Simulation summary

We ran rMS-RPBEl on the V(C)^× defect (site 1 of 2) in titanium tantalum carbide TiTaC (R3m) (24-atom simulation cell) and found that its average DOS within approximately ±0.4 eV of the Fermi level is 0.626 states/eV per atom.